Calculated properties

Within WC, Nb3HfO8 (C222) (remark: doubtful) is found to have a mean density of states in a window of roughly ±0.4 eV centred on E<sub>F</sub> of 0.382 states/eV per atom.
Within PBEsol, magnesium zinc oxide (MgZn<sub>2</sub>O<sub>3</sub>) (P3m1, trigonal) (-1% (0001) biaxial strain) (remark: without LO-TO splitting) is found to have a top zone-centre optical mode of 631 cm^-1.